Computed values

r2SCAN meta-GGA gives cubic Hf6N8Sc (Fm-3m) a formation energy from the elements of -1.9 eV/atom.
r2SCAN meta-GGA gives tetragonal Si4W3 (I4/mmm) a formation energy from the elements of -0.3 eV/atom.
r2SCAN meta-GGA predicts that hexagonal Ca5CuPb3 (P63/mcm) has a formation energy from the elements of -0.5 eV/atom.
r2SCAN meta-GGA gives Pb4Zr3TiO12 (P1) a formation energy from the elements of -2.7 eV/atom.
r2SCAN+rVV10 gives orthorhombic Mo5Ta6Ti (Cmmm) a formation energy from the elements of -0.2 eV/atom.
HSE06+D3 predicts that rhombohedral gallium(II) sulfide (R-3m) has a formation energy from the elements of -0.8 eV/atom. Measurements on GaS (P63/mmc) find a formation enthalpy of -209.3 kJ/mol (298 K).
r2SCAN meta-GGA predicts that rhombohedral Au4LiNa2 (R-3m) has a formation energy from the elements of -0.3 eV/atom.
r2SCAN+rVV10 predicts that orthorhombic MoPt2 (Immm) has a formation energy from the elements of -0.4 eV/atom.